First-principles data

BLYP run on V8Ga2PbSi in I4/mmm (remark: doubtful: it includes the strain energy of another functional's geometry) finished: mixing enthalpy with respect to P4/mmm V₄GaPb and P4/mmm V₄GaSi = 52.67 meV/atom